Within r2SCAN, ordered CaPt2Ga1.5Al0.5 [P-4m2] is found to have an unscreened intraband plasma energy of 4.16 eV, a minimum unscreened ħω_p over polarizations of 3.34 eV, a position of the lowest plasmon resonance of 13.89 eV, a LSPR quality factor −ε′/ε″ (λ = 633 nm) of 0.77, an absorptance averaged over the solar spectrum in the opaque limit of 32 % and a luminous transmittance of a 10 nm thick film of 32 %.
Within r2SCAN, YNiSb [P63mc] is found to have an electronic density of states at the Fermi level N(E_F) of 0.092 per eV per atom.
Ca2Au6Si3 [P-62m] was studied in r2SCAN, where its N(E_F) including spin-orbit coupling equals 0.43 per eV per atom.
V4AuAl3 [Immm] was studied in r2SCAN, where its plasma frequency ω_p equals 2.45 eV, its root-mean-square Fermi velocity equals 2.41 ×10⁵ m/s, its interconnect figure of merit ρλ equals 21.9 ×10⁻¹⁶ Ω m², its ω_p,min equals 2.01 eV, its maximum Drude plasma frequency equals 2.98 eV and its best-axis ρλ equals 15.8 ×10⁻¹⁶ Ω m².
Within r2SCAN, Zr2Sc [P6/mmm] is found to have a plasma frequency ω_p of 3.86 eV, a root-mean-square Fermi velocity of 3.45 ×10⁵ m/s, an interconnect figure of merit ρλ of 12.5 ×10⁻¹⁶ Ω m², an ω_p,min of 3.45 eV, a maximum Drude plasma frequency of 4.58 eV and a best-axis ρλ of 10.7 ×10⁻¹⁶ Ω m².
Within r2SCAN, Ni2ZrSi3 [I4/mmm] is found to have a bulk elastic modulus of 173 GPa.
Sr2CaAs2 [P-3m1] was studied in r2SCAN+rVV10, where its minimum Sr–As interatomic distance equals 3.05 Å and its minimum Ca–As interatomic distance equals 3.28 Å.
119Sn Mössbauer spectroscopy of ZnSnB2O6 [R-3] was studied in r2SCAN, where its chemical isomer shift of tin relative to SnO2 or CaSnO3 equals 0.03 mm/s, its Mössbauer quadrupole splitting of tin equals 0.21 mm/s, its zz component of the Sn electric-field-gradient tensor in its principal axis system equals -2.54 ×10²¹ V/m² and its EFG asymmetry parameter η at the Sn site equals 0.00.
CaGe2P2 [P42mc] was studied in r2SCAN, where its hull distance equals 94 meV/atom, its crystal binding energy relative to isolated atoms equals 3.81 eV per atom and its theoretical density equals 3.67 g/cm3.
Zn2Au8Ca [C2/m] was studied in r2SCAN, where its calculated E_gap equals 0.00 eV.
Within r2SCAN, Pd8V2Sb [C2/m] is found to have a ρλ along the worst axis of 27.9 ×10⁻¹⁶ Ω m².
Ga2Mn3MoC2 [P3m1] was studied in r2SCAN, where its zz component of the Mo electric-field-gradient tensor in its principal axis system equals 2.09 ×10²¹ V/m², its EFG asymmetry parameter η at the Mo site equals 0.00, its absolute value of eQV_zz/h at the molybdenum nucleus equals 1.11 MHz and its highest ν_NQR(Mo) equals 0.334 MHz.
Within r2SCAN+U, V3NiO8 [P1] is found to have an average QTAIM atomic volume of Ni of 8.7 Å3, an average QTAIM atomic volume of V of 6.7 Å3 and an average QTAIM atomic volume of O of 13.2 Å3.
Within r2SCAN, ZnNiMg [Imma] is found to have an average QTAIM atomic volume of Mg of 6.1 Å3, an average QTAIM atomic volume of Ni of 19.0 Å3 and an average QTAIM atomic volume of Zn of 17.3 Å3.
Pt3La2Ge4Si [P-4m2] was studied in r2SCAN, where its theoretical density equals 10.1 g/cm3.
Within r2SCAN, SrCdTi2O6 [C2/c] is found to have a hull distance of 89 meV/atom, a crystal binding energy relative to isolated atoms of 5.84 eV per atom and a theoretical density of 4.27 g/cm3.
Ag2Pd5Mn [I4/mmm] was studied in r2SCAN (remark: metallic, and in good metals electrons carry most of the heat), where its Pugh's ductility index (B/G) equals 3.23, its P-wave velocity V_P equals 4.42 km s⁻¹, its transverse sound velocity equals 2.07 km s⁻¹, its average acoustic velocity equals 2.33 km s⁻¹, its Debye temperature (Θ_D) equals 278 K and its κ_L,min equals 0.77 W/(m·K).
Within r2SCAN, SnInIr [F-43m] is found to have an unscreened intraband plasma energy of 7.02 eV, a position of the lowest plasmon resonance of 14.23 eV, a LSPR quality factor −ε′/ε″ (λ = 633 nm) of 0.14, an absorptance averaged over the solar spectrum in the opaque limit of 35 %, a luminous transmittance of a 10 nm thick film of 40 % and a mean imaginary dielectric constant ε₂ due to interband transitions at wavelengths of 800 to 2500 nm of 17.
PdTlH2Cl8 [P-1] was studied in HSE06, where its calculated E_gap equals 2.12 eV.
Within r2SCAN, FeHfGe [Pnma] is found to have a net magnetic moment μ of 0.69 μB/atom.
Within r2SCAN, MnRb3H5 [I4/mcm] is found to have a density of states effective mass for electrons of 3.4 m₀, an effective density of states at the conduction band edge at 300 K of 1.6e+20 cm^-3, an energy difference from the first conduction band to the next with the same spin of 0.00 eV, a hole effective mass of 1.6 m₀, a hole density-of-states effective mass of 1.4 m₀ and a hole effective density of states (Nv) at 300 K of 4.2e+19 cm^-3.
Within r2SCAN, Zn8MgCa3 [R3m] is found to have an unscreened intraband plasma energy of 5.12 eV, a position of the lowest plasmon resonance of 11.64 eV, a LSPR quality factor −ε′/ε″ (λ = 633 nm) of 1.1, an absorptance averaged over the solar spectrum in the opaque limit of 23 %, a luminous transmittance of a 10 nm thick film of 23 % and a hyperbolic bandwidth of 0.00 eV.
hexagonal LaO3H3 [P63/m] was studied in HSE06, where its calculated E_gap equals 5.41 eV.
Within r2SCAN, Al4Ir2Y [Pnma] is found to have a 4d orbital population per Y atom (occupied states) of 2.2, a band center ε_4d − E_F of occupied Y states of -2.62 eV, a 5d orbital population per Ir atom (occupied states) of 8.2, a band center ε_5d − E_F of occupied Ir states of -2.95 eV, a 3p orbital population per Al atom (occupied states) of 2.0 and a band center ε_3p − E_F of occupied Al states of -3.51 eV.